First-principles data

With PBEsol, we obtain for a neutral vacancy on the As sublattice in tetragonal Cu3AsTe4 (I-42m, #121) (32 atoms/cell) a DOS within ~0.4 eV of EF of 0.551 states/eV per atom.
With r²SCAN, we obtain for a slab cut parallel to the (010) plane of SiS2 (approx. thickness 12 Å, Se instead of the outermost S) an ionization energy of 6.51 eV.
With PBEsol, we obtain for a Ta dopant on a W site (site 1 of 2) in orthorhombic W2Ru5Co (Amm2, #38) (substituted fraction x = 1/8) a DOS within ~0.4 eV of EF of 0.972 states/eV per atom.
Calculations on orthorhombic Zr2MoSi6 (C222, #21) with PBEsol yield a DOS within ~0.4 eV of EF of 0.288 states/eV per atom.